First-principles data

## hydrogen-terminated germanium (111) with one Ge-H bond per top-layer atom, etch step (*Ge)3GeH + HF(g) + NH3(g) → (*Ge)3GeF + H2(g) + NH3(g) (HF replacing H, with NH3 as the proton's relay), 1.25 nm² cell
HSE06-D3(BJ)//r2SCAN+rVV10 results
remark: its k-points omit Γ, so the gap may be too wide
bottom of the slab's unoccupied states relative to vacuum at the end of the step, with any evolved gas removed: -3.36 eV